Calculated properties

According to rev-vdW-DF2 on r2SCAN+rVV10 geometries, one Ne atom in glassy Ta2O5 (at one cell's bottleneck, in a ring of 5 Ta and 5 O atoms, centred 1.5 Å from the nearest atom of the undisturbed glass, closest contact Ne to O 2.29 Å) (remark: not checked against measurements; a learned potential made the glass; the top is approximate, as no saddle converged) has an Ea for permeation (highest transition state on the easiest route through the glass vs. the free gas) of 1.44 eV and a migration barrier from the lowest-energy site to the highest saddle point on the most favorable path through the glass of 1.39 eV.

According to rev-vdW-DF2 on r2SCAN+rVV10 geometries, one Ne atom in glassy MgSiO3 (at one cell's bottleneck, in a ring of 4 Mg, 1 Si and 5 O atoms, centred 2.02 Å from the nearest atom of the undisturbed glass, closest contact Ne to Mg 2.27 Å) (remark: not checked against measurements; a learned potential made the glass; bonds of the glass change; counted from a lower form of the glass) has an Ea for permeation (highest transition state on the easiest route through the glass vs. the free gas) of 1.58 eV and a migration barrier from the lowest-energy site to the highest saddle point on the most favorable path through the glass of 1.63 eV.

At the PBE0-D3(BJ) on r2SCAN+rVV10 geometries level, one NH3 molecule in a-SiO2 with OH:Si = 1:6 (Si36O75H6 cell) (at one cell's bottleneck, in a ring of 11 Si and 11 O atoms, centred 2.21 Å from the nearest atom of the undisturbed glass, closest contact H to O 2.02 Å) (remark: not checked against measurements; the glass is a bond-switching model; a lower path may be missing) shows an Ea for permeation (highest transition state on the easiest route through the glass vs. the free gas) of 0.40 eV and a migration barrier from the lowest-energy site to the highest saddle point on the most favorable path through the glass of 1.27 eV.

At the PBE0-D3(BJ) on r2SCAN+rVV10 geometries level, one NH3 molecule in glassy GeO2 (bottleneck geometry for a single cell: centre to nearest atom of the empty glass 2.81 Å, shortest guest–glass separation H···O 2.24 Å) (remark: not checked against measurements; a learned potential made the glass; one of the path's saddles is unconfirmed, so the barrier may be too low; a lower path may be missing) shows an Ea for permeation (highest transition state on the easiest route through the glass vs. the free gas) of -0.26 eV and a migration barrier from the lowest-energy site to the highest saddle point on the most favorable path through the glass of 1.10 eV.

According to r2SCAN+rVV10, one He atom in borosilicate glass (BSG) with 4 B atoms per 15 Si atoms (Si30B8O72 cell) (at one cell's bottleneck, in a ring of 8 Si and 8 O atoms, centred 2.14 Å from the nearest atom of the undisturbed glass, closest contact He to O 2.36 Å) (remark: not checked against measurements; the glass is a bond-switching model) has an Ea for permeation (highest transition state on the easiest route through the glass vs. the free gas) of 0.19 eV, a migration barrier from the lowest-energy site to the highest saddle point on the most favorable path through the glass of 0.24 eV and a zero-point vibrational energy correction to the permeation barrier height of 0.04 eV.

According to rev-vdW-DF2 on r2SCAN+rVV10 geometries, one Kr atom in amorphous Ga2O3 (at one cell's bottleneck, in a ring of 5 Ga and 5 O atoms, centred 1.58 Å from the nearest atom of the undisturbed glass, closest contact Kr to Ga 2.58 Å) (remark: not checked against measurements; a learned potential made the glass; bonds of the glass change; a lower path may be missing) has an Ea for permeation (highest transition state on the easiest route through the glass vs. the free gas) of 4.44 eV and a migration barrier from the lowest-energy site to the highest saddle point on the most favorable path through the glass of 2.52 eV.

According to PBE0-D3(BJ) on r2SCAN+rVV10 geometries, one Cl2 molecule in BPSG (Si28B6P4O75 model, Si:B:P = 14:3:2) (at one cell's bottleneck, in a ring of 8 Si, 1 B, 2 P and 11 O atoms, centred 1.82 Å from the nearest atom of the undisturbed glass, closest contact Cl to O 2.68 Å) (remark: not checked against measurements; the glass is a bond-switching model) has an Ea for permeation (highest transition state on the easiest route through the glass vs. the free gas) of 1.15 eV and a migration barrier from the lowest-energy site to the highest saddle point on the most favorable path through the glass of 1.56 eV.

According to r2SCAN on r2SCAN+rVV10 geometries, one Ar atom in glassy TiSi2O6 (remark: not checked against measurements; a learned potential made the glass) has a permeation energy barrier ΔE_perm (top of the easiest pathway through the glass, with the free gas as zero), median value for 5 cells of 1.56 eV.

According to r2SCAN+rVV10, one N2 molecule in glassy Zr2Al2O7 (at one cell's bottleneck, in a ring of 3 Al, 2 Zr and 5 O atoms, centred 1.45 Å from the nearest atom of the undisturbed glass, closest contact N to O 2.20 Å) (remark: not checked against measurements; a learned potential made the glass; bonds of the glass change; for the intact gas, which may also react with the glass; a lower path may be missing) has an Ea for permeation (highest transition state on the easiest route through the glass vs. the free gas) of 4.97 eV, a migration barrier from the lowest-energy site to the highest saddle point on the most favorable path through the glass of 4.05 eV and a zero-point vibrational energy correction to the permeation barrier height of 0.07 eV.

According to r2SCAN on r2SCAN+rVV10 geometries, one N2 molecule in amorphous GeSe (at one cell's bottleneck, in a ring of 8 Ge and 7 Se atoms, centred 2.31 Å from the nearest atom of the undisturbed glass, closest contact N to Ge 2.74 Å) (remark: not checked against measurements; a learned potential made the glass; bonds of the glass change; a lower path may be missing) has an Ea for permeation (highest transition state on the easiest route through the glass vs. the free gas) of 2.11 eV and a migration barrier from the lowest-energy site to the highest saddle point on the most favorable path through the glass of 1.44 eV.

According to PBE0-D3(BJ) on r2SCAN+rVV10 geometries, one Xe atom in a-Si:H (10% H, H12Si108 cell) (at one cell's bottleneck, in a ring of 12 Si atoms, centred 2.44 Å from the nearest atom of the undisturbed glass, closest contact Xe to Si 2.78 Å) (remark: not checked against measurements; a learned potential made the glass; one of the path's saddles is unconfirmed, so the barrier may be too low; a lower path may be missing) has an Ea for permeation (highest transition state on the easiest route through the glass vs. the free gas) of 5.86 eV and a migration barrier from the lowest-energy site to the highest saddle point on the most favorable path through the glass of 6.23 eV.

According to r2SCAN+rVV10, one NO molecule in amorphous SiOCN network in which 11% of the atoms are hydrogen (simulation cell Si40O40N18C10H14) (at one cell's bottleneck, in a ring of 8 Si, 2 C, 1 N and 5 O atoms, centred 1.96 Å from the nearest atom of the undisturbed glass, closest contact N to H 2.33 Å) (remark: not checked against measurements; the glass is a bond-switching model; the search can miss sites where the gas takes an electron or reacts) has an Ea for permeation (highest transition state on the easiest route through the glass vs. the free gas) of 0.74 eV, a migration barrier from the lowest-energy site to the highest saddle point on the most favorable path through the glass of 1.12 eV and a zero-point vibrational energy correction to the permeation barrier height of 0.05 eV.

At the rev-vdW-DF2 on r2SCAN+rVV10 geometries level, one HF molecule in a-SiO2 (normal density, bond-switching model) (at one cell's bottleneck, in a ring of 8 Si and 8 O atoms, centred 1.98 Å from the nearest atom of the undisturbed glass, closest contact H to O 1.60 Å) (remark: not checked against measurements; the glass is a bond-switching model) shows an Ea for permeation (highest transition state on the easiest route through the glass vs. the free gas) of 0.17 eV and a migration barrier from the lowest-energy site to the highest saddle point on the most favorable path through the glass of 0.68 eV.

According to r2SCAN on r2SCAN+rVV10 geometries, one H2O molecule in amorphous La2Si2O7 (at one cell's bottleneck, in a ring of 3 La, 1 Si and 4 O atoms, centred 1.66 Å from the nearest atom of the undisturbed glass, closest contact H to O 1.40 Å) (remark: not checked against measurements; a learned potential made the glass; bonds of the glass change; for the intact gas, which may also react with the glass) has an Ea for permeation (highest transition state on the easiest route through the glass vs. the free gas) of 0.97 eV.

At the rev-vdW-DF2 on r2SCAN+rVV10 geometries level, one N2 molecule in glassy Na2Si2O5 (at one cell's bottleneck, in a ring of 2 Na, 4 Si and 6 O atoms, centred 2.23 Å from the nearest atom of the undisturbed glass, closest contact N to Na 2.44 Å) (remark: not checked against measurements; a learned potential made the glass) shows an Ea for permeation (highest transition state on the easiest route through the glass vs. the free gas) of 1.46 eV and a migration barrier from the lowest-energy site to the highest saddle point on the most favorable path through the glass of 1.71 eV.